compound & space group & functional & energy to give off solid Te [eV per atom] \\
\hline
AcBiTe & Pnma & r²SCAN & 1.72 \\
LaAsTe & Pnma & r²SCAN & 0.84 \\
ScRhTe & F-43m & r²SCAN & 1.44 \\